Simulation summary

Formula; Symmetry; Functional; Density of states within about 0.2 eV of the Fermi level [states/eV per atom]
ZrHfMo2Si4; Pmm2, No. 25; r²SCAN; 0.531